compound  space group  case  theory  remark  result
uncoated rutile-phase TiO2(110)  -  ordered monolayer of the thiol C11H24S (R-SH → RS* + H*, R = undecyl, H* on a surface anion), grafting density 2.61 molecules/nm², 1 per simulation cell  r2SCAN+rVV10 on rev-vdW-DF2 geometries  this kind of calculation missed its lab check; sensitive to the slab's thickness; such changes were mostly too negative  work function change upon coating (vacuum level shift, no band bending) -0.63 eV
capacitor at V = 0 (film: wurtzite Ga0.67Sc0.33N (0001), both electrodes: IrAl (001) with Al termination)  -  thickness 8 cation layers, zigzag-chain ordering of the minority cation, IrAl in the CsCl structure strained to the film's in-plane lattice, single domain, abrupt interfaces  r2SCAN+rVV10  not checked against measurements  lowest eigenvalue of the in-plane strain tensor of the electrode matched to the film (tension positive) -4.3 %; upper principal value of the electrode's lattice-mismatch strain when fitted to the film (positive if stretched) -0.5 %
W at the Σ7(321)[-111] symmetric tilt GB in fcc Ir  -  substitutional solute on the Ir site, 1.21 atoms nm⁻²  r²SCAN  the solute's site lies off the boundary plane  minimum W-Ir distance 2.61 Å; Bader-analysis charge state of the tungsten solute (negative = electrons gained) 1.37 e; solute-induced expansion normal to the boundary (relative to the clean boundary) 0.01 Å
SiO2(101) (α-cristobalite, 4.9 single silanols/nm²)  -  band of the rock of CH3 bonded to Si (mixed with the antisymmetric Si-C stretch of CH3 bonded to Si; the 2nd highest in wavenumber of 3 such; 2 modes per cell) at the reacting site before the step O-SiMe3* + ZrCl4 → O-ZrCl3* + SiMe3Cl (earlier: SiMe3(NMe2) binds at O-H and loses NMe2 as HNMe2), supercell cross-section 1.6 nm²  rev-vdW-DF2  not checked against measurements  infrared band strength per cell for out-of-plane polarisation 0.3 km/mol
reaction Pt(CH3)3Cp(g) + CH3CH(CH3)OH(g) → Pt(s) + CH3C(CH3)O(g) + 4 C2H2(g) + 4 H2(g)  -  -  ωB97M(2) with measured sublimation enthalpies  the same calculation in ωB97M-V missed its lab check  298 K reaction enthalpy 8.18 eV
(110)-oriented Si slab terminated with one H per top atom and then given 9.6 F-for-H substitutions per nm²  -  recoil ejection of SiF from the surface, SiF with 3 Si-Si bonds to the surface given 8.71 eV of translational energy straight out along the normal, its Si starting 1.34 Å under the highest atom, single run in a 1.25 nm² cell at 0 K  r2SCAN molecular dynamics  -  outward normal displacement Δz of SiF at 109.71 fs 3.52 Å; outward normal displacement Δz of SiF at 142.41 fs 4.01 Å
h-BN  P63/mmc  Mg on B's site next to Mg on B's site, at the measured lattice, charge -1, spin 1/2, about C1 symmetry, nucleus: N with 3 B at 1.42 to 1.47 Å, 2.45 Å from the atom with the most spin  HSE06  this charge is never the stable one  p-projected spin magnetization within the atom's PAW sphere 0.023 electrons
C  Fd-3m  Al on C's site next to a vacancy of C, charge -2, spin 1/2, about C2h symmetry, nucleus: C with 4 C at 1.52 to 1.56 Å, 1.52 Å from the atom with the most spin, mean of 4 alike  r2SCAN on HSE06 geometries  -  site spin magnetisation (Voronoi-cell integration) 0.006 electrons
gas-phase dissociation Cr(CO)5(NCMe) → Cr(CO)4(NCMe) + CO  -  NCMe: acetonitrile  B2GP-PLYP-D3(BJ)//ωB97X-D3(BJ)  not checked against measurements  energy required to break the bond at T = 0 K 1.73 eV
amorphous In-Ga oxide (In:Ga = 1:2)  -  O atom (bonded to 1 In and 3 Ga; 3.97 Å from the defect) at interstitial H (charge +1; as a hydroxyl; nearest metals Ga at 2.3 Å, Ga at 2.4 Å, In at 2.5 Å, Ga at 3.0 Å and In at 3.0 Å)  HSE06 on r2SCAN geometries  such values missed their lab check; a learned potential made the glass  ¹⁷O quadrupolar coupling constant C_Q -1.42 MHz
amorphous In-Ga oxide (In:Ga = 1:1)  -  Ga atom (neighbours O at 1.85, 1.85, 1.93 and 1.96 Å; nearest metal In at 3.05 Å; 1.97 Å from the defect) at an O vacancy with one H 3.2 Å away (charge 0; as H on metal; the missing O was bonded to 1 In and 2 Ga; the metals nearest to the vacant site are In at 1.6 Å, Ga at 2.0 Å, Ga at 2.7 Å, Ga at 3.5 Å and In at 3.7 Å)  HSE06 on r2SCAN geometries  not checked against measurements; a learned potential made the glass; this method's Ga and In couplings were 30 to 70% too small in two measured radicals; the isotropic part lacks core polarization; this form is never the stable one in HSE06  isotropic hyperfine coupling a_iso of gallium-69 109 MHz; ⁶⁹Ga hyperfine tensor eigenvalue closest to zero 90.0 MHz; principal ⁶⁹Ga hyperfine coupling constant of intermediate magnitude 93.0 MHz; ⁶⁹Ga hyperfine tensor eigenvalue of greatest magnitude 144 MHz
planar-constrained layered-hexagonal Al0.75Sc0.25N:As (As on 4.17% of anion sites)  -  fully relaxed, single Al36Sc12N46As2 SQS  r2SCAN+rVV10  not checked against measurements  relative energy with respect to the wurtzite phase 206.2 meV per formula unit